DFT results

Task: estimate the RPBE on rescaled r²SCAN geometries result for a freestanding 0.65 nm thick membrane with (112) surface orientation, made of TaP (I4_1md) (6 atomic layers, unlike faces with the top one Ta-terminated, 300 K, current along [1-10]) (remark: not checked against measurements; functionals differ widely on its moments).
Answer: ballistic Landauer conductance per unit width at μ − EF = -0.2 eV 2.97 G₀/nm, ballistic Landauer conductance per unit width at μ − EF = -0.1 eV 3.61 G₀/nm, ballistic Landauer conductance per unit width at μ − EF = +0.1 eV 3.65 G₀/nm and ballistic Landauer conductance per unit width at μ − EF = +0.2 eV 3.52 G₀/nm